Within PBE, Fe$_{3}$Co$_{4}$Pd$_{5}$ (space group Pmmm) is found to have a density of electronic states g(E) within roughly 0.4 eV on either side of the Fermi level of 0.877 states/eV per atom, a spin polarization around the Fermi energy of -64.24 % and a maximum local spin moment of 3.109 μ_B.
Within optB88-vdW, ordered W$_{0.75}$Mo$_{0.25}$Si$_{2}$ (space group P2/m) is found to have a density of electronic states g(E) within roughly 0.4 eV on either side of the Fermi level of 0.130 states/eV per atom.
RuCo3PtSi10 (space group Cm) (at 12 GPa) was studied in PBEsol, where its density of electronic states g(E) within roughly 0.4 eV on either side of the Fermi level equals 0.234 states/eV per atom.
Within rVV10, NbWAl10 (space group P312) (+3% biaxial strain in the (0001) plane) is found to have a density of electronic states g(E) within roughly 0.4 eV on either side of the Fermi level of 0.315 states/eV per atom.
BaPbNb$_{2}$O$_{6}$ (space group I4/mmm) was studied in PBEsol, where its density of electronic states g(E) within roughly 0.4 eV on either side of the Fermi level equals 0.297 states/eV per atom.
Co$_{2}$Ni$_{3}$Si$_{10}$ (space group I4/mmm) (biaxially strained by -0.75% in the (001) plane) was studied in r2SCAN, where its density of electronic states g(E) within roughly 0.4 eV on either side of the Fermi level equals 0.152 states/eV per atom.
HgSTe4 (space group Pmmn) was studied in PBEsol+D3(BJ) (remark: doubtful), where its density of electronic states g(E) within roughly 0.4 eV on either side of the Fermi level equals 0.630 states/eV per atom.
Within r2SCAN, ZrNbN$_{2}$ (space group P-3m1) is found to have a density of electronic states g(E) within roughly 0.4 eV on either side of the Fermi level of 0.402 states/eV per atom.
Within revTPSS, RuPtIr2Si8 (space group P2/m) (at 2.5 GPa) is found to have a density of electronic states g(E) within roughly 0.4 eV on either side of the Fermi level of 0.351 states/eV per atom.
CrTiCN (space group Cm) (biaxially strained by -0.75% in the (001) plane) was studied in PBEsol, where its density of electronic states g(E) within roughly 0.4 eV on either side of the Fermi level equals 0.415 states/eV per atom, its maximum local spin moment equals 1.675 μ_B, its strain-induced change in total energy equals 2.062 meV/atom and its average in-plane stress (tensile positive) equals -4.707 GPa.
Within rev-vdW-DF2, Mo4Se3Te5 (space group Pm) (at 4 GPa) (remark: doubtful: the average over energy may be far from the value at the Fermi level itself, and can even change the other way) is found to have a density of electronic states g(E) within roughly 0.4 eV on either side of the Fermi level of 0.347 states/eV per atom.
Within r2SCAN, Ti$_{3}$Mo$_{3}$Co$_{7}$ (space group R3m) (biaxially strained by -1.5% in the (11-20) plane) is found to have a density of electronic states g(E) within roughly 0.4 eV on either side of the Fermi level of 1.248 states/eV per atom, a strain-induced change in total energy of 8.110 meV/atom and an average in-plane stress (tensile positive) of -7.170 GPa.
Within PBE, TiNbCuRuAl$_{4}$ (space group P-4m2) (uniaxially strained by -1.5% along [100]) is found to have a density of electronic states g(E) within roughly 0.4 eV on either side of the Fermi level of 0.659 states/eV per atom, a strain-induced change in total energy of 1.119 meV/atom and a uniaxial tensile stress (negative in compression) of -1.366 GPa.
Within PBEsol, Fe (space group I4/mmm) is found to have a density of electronic states g(E) within roughly 0.4 eV on either side of the Fermi level of 1.289 states/eV per atom and a maximum local spin moment of 1.476 μ_B. Experiment gives Fe (γ (fcc), Fm-3m) an ordered moment of 0.7 μB (for Fe, approximate, metastable γ-Fe at low temperature).
Mo3ReS8 (space group No. 25) (ε_biax = -1% in the (010) plane) was studied in GFN1-xTB (tight binding) (remark: doubtful: it relaxed to a cell whose proportions differ from the given one's by over 8%), where its density of electronic states g(E) within roughly 0.4 eV on either side of the Fermi level equals 0.264 states/eV per atom, its strain-induced change in total energy equals 2.050 meV/atom and its average in-plane stress (tensile positive) equals -1.838 GPa.
Ti$_{8}$C$_{5}$ (space group R-3m) (biaxially strained by +1% in the (0001) plane) was studied in r2SCAN, where its density of electronic states g(E) within roughly 0.4 eV on either side of the Fermi level equals 0.467 states/eV per atom, its strain-induced change in total energy equals 3.303 meV/atom and its average in-plane stress (tensile positive) equals 4.212 GPa.
TiTaC$_{2}$ (space group P2/m) (uniaxially strained by +1.5% along [001]) was studied in PBE, where its density of electronic states g(E) within roughly 0.4 eV on either side of the Fermi level equals 0.294 states/eV per atom.
Within PBEsol, AgGa$_{4}$ (space group Ccce) is found to have a density of electronic states g(E) within roughly 0.4 eV on either side of the Fermi level of 0.345 states/eV per atom.
V$_{2}$H (space group I4$_{1}$/amd) ((100)-plane biaxial strain: +2%, cell clamped out of plane) was studied in PBE, where its density of electronic states g(E) within roughly 0.4 eV on either side of the Fermi level equals 0.756 states/eV per atom, its strain-induced change in total energy equals 10.00 meV/atom and its average in-plane stress (tensile positive) equals 8.180 GPa.
Within PBE+D3(BJ), Zr$_{2}$TiSnTe$_{8}$ (space group P2/m) is found to have a density of electronic states g(E) within roughly 0.4 eV on either side of the Fermi level of 0.432 states/eV per atom.
ordered Ni$_{2}$Ge$_{0.25}$Si$_{0.75}$ (space group Imm2) was studied in r2SCAN+rVV10, where its density of electronic states g(E) within roughly 0.4 eV on either side of the Fermi level equals 0.487 states/eV per atom.
Within LDA, Ta$_{5}$TiC$_{6}$ (space group C2/m) is found to have a density of electronic states g(E) within roughly 0.4 eV on either side of the Fermi level of 0.313 states/eV per atom.
Within PBE, VTaGe$_{4}$ (space group Pmc2$_{1}$) (ε = +2% along [001], all other strain components zero) is found to have a density of electronic states g(E) within roughly 0.4 eV on either side of the Fermi level of 0.582 states/eV per atom.
Within PBE, CsOs2O6 (space group Fd-3m) (+3% uniaxial strain along [001], other dimensions held) is found to have a density of electronic states g(E) within roughly 0.4 eV on either side of the Fermi level of 0.675 states/eV per atom, a strain-induced change in total energy of 8.736 meV/atom and a uniaxial tensile stress (negative in compression) of 6.401 GPa.